According to r²SCAN, Sc2TiIr5B2 (P4/mbm) has a density of states at the Fermi level with spin-orbit coupling of 0.24 per eV per atom and a SOC-corrected cohesive energy of 6.65 eV atom⁻¹.